First-principles data

With HSE06, we obtain for Ba2LuSbO6 in Fm-3m a calculated minimum direct band gap of 5.50 eV, a calculated E_g (with SOC) of 5.50 eV, a density ρ of 7.59 g/cm^3 and an energy relative to competing phases of -101 meV/atom.